First-principles data

r2SCAN on HSE06 geometries run on wurtzite GaN [P63mc], Mn on Ga's site next to a vacancy of N, charge +2, spin 3/2, about Cs symmetry, nucleus: Ga with 4 N at 1.93 to 1.99 Å, 3.17 Å from the atom with the most spin, mean of 2 alike (remark: may be spin-contaminated) finished: CQ(⁶⁹Ga) = 11.3 MHz, local spin population from Voronoi analysis = 0.010 electrons